First-principles data

LuZrSbO6 (P312) by r²SCAN (remark: without LO-TO splitting) => highest-frequency Γ mode without LO–TO splitting 673 cm-1
Si3N (Cmmm), at a pressure of 1.5 GPa by r²SCAN+rVV10 => average volume per atom 27.3 Å^3/atom